Calculated properties

- tetragonal Br4Cl2Cs2Po in I4/mmm: DFT (r2SCAN) hole mass (harmonic mean over directions) 1.631 m_e
- orthorhombic Cu2MgSe4Sn in Pmn21: DFT (r2SCAN) (remark: doubtful: the gap is so narrow that the bands may be inverted) hole mass (harmonic mean over directions) 0.236 m_e
- NaTaOCl4 in C2/m, sheet, 2 layers: rev-vdW-DF2 (remark: doubtful: two programs disagree under rev-vdW-DF2) hole mass (harmonic mean over directions) 2.645 m_e
- rhombohedral CdI2 in R-3m, two-dimensional structure, number of layers: 2: r2SCAN+D3(BJ)-ATM hole mass (harmonic mean over directions) 0.647 m_e
- monoclinic Al5As5InSb in Pm: TPSS hole mass (harmonic mean over directions) 0.237 m_e
- monoclinic Ga2Te5 in C2/m: DFT (LDA) (remark: doubtful: the gap is so narrow that the bands may be inverted) hole mass (harmonic mean over directions) 0.231 m_e
- tetragonal Al2InS8Sr2V in P-42m: vdW-DF (remark: doubtful) hole mass (harmonic mean over directions) 1.358 m_e
- monoclinic Al3Co3Li3Nb2V in Cc: hybrid DFT (HSE06) (remark: doubtful) hole mass (harmonic mean over directions) 0.757 m_e
- orthorhombic AlInN6Sc4 in Cmmm: DFT (r2SCAN) (remark: doubtful: two programs disagree under PBEsol) hole mass (harmonic mean over directions) 0.506 m_e
- trigonal Al2Mg2Se3Te2 in P-3m1: DFT (LDA) hole mass (harmonic mean over directions) 0.804 m_e
- tetragonal ordered Hg0.5Zn0.5S in I-42d: DFT (PBEsol) hole mass (harmonic mean over directions) 0.212 m_e, shear modulus (Hill average) 24.03 GPa, Young's modulus (Hill average) 64.61 GPa, elastic constant C11 88.96 GPa, elastic constant C12 60.73 GPa, elastic constant C13 59.53 GPa
- rhombohedral AlCl3 in R-3: r2SCAN+rVV10 (remark: doubtful) hole mass (harmonic mean over directions) 3.105 m_e